[r2SCAN] Al3Ca on amorphous HfSiO4 (remark: a learned potential made the glass; this method failed a lab check: effective work function on HfO₂): eWF = 3.58 eV
[r2SCAN] OsRh on amorphous HfSiO4 (remark: a learned potential made the glass; this method failed a lab check: effective work function on HfO₂): eWF = 4.87 eV
[r2SCAN] amorphous HfO2 with a BaTl metal gate (remark: a learned potential made the glass; this method failed a lab check: effective work function on HfO₂): eWF = 3.26 eV
[r2SCAN] amorphous SiO2 with a Pt3Be metal gate (remark: a learned potential made the glass): eWF = 5.00 eV, workfunction of the detached gate metal = 5.27 eV, W_sep (unrelaxed) = 0.544 J m⁻²
[r2SCAN] amorphous ZrO2 with a Pt3Ni metal gate (remark: a learned potential made the glass; this method failed a lab check: effective work function on HfO₂): eWF = 4.97 eV
[r2SCAN] amorphous HfO2 with a CuSn metal gate (remark: a learned potential made the glass; this method failed a lab check: effective work function on HfO₂): eWF = 4.31 eV
[r2SCAN] Rh3Al on amorphous Al2O3 (remark: a learned potential made the glass; this method failed a lab check: effective work function on HfO₂): eWF = 4.53 eV
[r2SCAN] amorphous HfO2 with a Sc3Pt metal gate (remark: a learned potential made the glass; this method failed a lab check: effective work function on HfO₂): eWF = 3.33 eV
[r2SCAN] amorphous HfO2 with a Pt3Sb metal gate (remark: a learned potential made the glass; this method failed a lab check: effective work function on HfO₂): eWF = 4.79 eV
[r2SCAN] amorphous HfO2 with a Cd3Hf metal gate (remark: a learned potential made the glass; this method failed a lab check: effective work function on HfO₂): eWF = 3.61 eV
[r2SCAN] amorphous HfSiO4 with a Pt3Pd metal gate (remark: a learned potential made the glass; this method failed a lab check: effective work function on HfO₂): eWF = 5.50 eV
[r2SCAN] Be on amorphous ZrO2 (remark: a learned potential made the glass; this method failed a lab check: effective work function on HfO₂): eWF = 3.71 eV
[r2SCAN] amorphous HfSiO4 with an In metal gate (remark: a learned potential made the glass; this method failed a lab check: effective work function on HfO₂): eWF = 4.24 eV
[r2SCAN] amorphous HfO2 with a Pt3Si metal gate (remark: a learned potential made the glass; this method failed a lab check: effective work function on HfO₂): eWF = 4.83 eV
[r2SCAN] PtW on amorphous HfO2 (remark: a learned potential made the glass; this method failed a lab check: effective work function on HfO₂): eWF = 4.34 eV
[r2SCAN] amorphous HfSiO4 with a Ni metal gate (remark: a learned potential made the glass; this method failed a lab check: effective work function on HfO₂): eWF = 4.46 eV
[r2SCAN] HfSi3 on amorphous Al2O3 (remark: a learned potential made the glass; this method failed a lab check: effective work function on HfO₂): eWF = 4.02 eV